First-principles data

Calculations on AlPd$_2$Ba$_2$ in R$\bar{3}$m, #166 with r²SCAN+rVV10 yield a spectral width of the hyperbolic regime of 0.00 eV and an average interband contribution to Im(ε) in the 800–2500 nm range of 24. With r2SCAN meta-GGA, we obtain for Zn$_3$Ba$_2$Ge in Fmmm, #69 a spectral width of the hyperbolic regime of 0.00 eV and an average interband contribution to Im(ε) in the 800–2500 nm range of 36. Calculations on Pt$_2$MgLi$_2$Si$_2$ in R$\bar{3}$m, #166 with r2SCAN meta-GGA yield a spectral width of the hyperbolic regime of 0.44 eV and an average interband contribution to Im(ε) in the 800–2500 nm range of 14. With r2SCAN meta-GGA, we obtain for SnPtMg$_4$ in C2/c, #15 a spectral width of the hyperbolic regime of 0.00 eV and an average interband contribution to Im(ε) in the 800–2500 nm range of 43. With r2SCAN meta-GGA, we obtain for Ni$_4$CaSbAs$_2$ in P4/mmm, #123 a spectral width of the hyperbolic regime of 0.00 eV and an average interband contribution to Im(ε) in the 800–2500 nm range of 24. Calculations on Zn$_4$Au$_3$MgBa$_2$ in P$\bar{4}$m2, #115 with r2SCAN meta-GGA yield a spectral width of the hyperbolic regime of 0.00 eV and an average interband contribution to Im(ε) in the 800–2500 nm range of 38. With r²SCAN+rVV10, we obtain for InTe$_2$Se in P2$_1$/m, #11 a spectral width of the hyperbolic regime of 1.30 eV and an average interband contribution to Im(ε) in the 800–2500 nm range of 11. Calculations on RuFe$_3$Zr$_2$ in P6$_3$/mmc, #194 with r2SCAN meta-GGA yield a spectral width of the hyperbolic regime of 0.00 eV and an average interband contribution to Im(ε) in the 800–2500 nm range of 46. Calculations on Rh$_6$ULi$_5$ in Cmmm, #65 with r2SCAN meta-GGA yield a spectral width of the hyperbolic regime of 0.00 eV and an average interband contribution to Im(ε) in the 800–2500 nm range of 41. With r2SCAN meta-GGA, we obtain for GaAu$_4$Y$_5$ in P4/mmm, #123 a spectral width of the hyperbolic regime of 0.00 eV and an average interband contribution to Im(ε) in the 800–2500 nm range of 37. With r2SCAN meta-GGA, we obtain for Al$_2$CuRu in P4/mmm, #123 a spectral width of the hyperbolic regime of 0.00 eV and an average interband contribution to Im(ε) in the 800–2500 nm range of 24. With r2SCAN meta-GGA, we obtain for Zn$_4$Ni$_3$Mg in P4/mmm, #123 a spectral width of the hyperbolic regime of 0.00 eV and an average interband contribution to Im(ε) in the 800–2500 nm range of 28.